Computed values

r²SCAN run on F7GaZr [Cmme], (010) surface finished: non-dissociative CH4 adsorption energy E_ads with the chosen functional = -0.25 eV